DFT results

At the PBEsol level, vanadium aluminium carbide MAX phase (at 3 GPa) shows a ΔV/V$_0$ of -1.544 %.
According to PBEsol, D022 tantalum trialuminide (at 9 GPa) has a ΔV/V$_0$ of -5.613 %.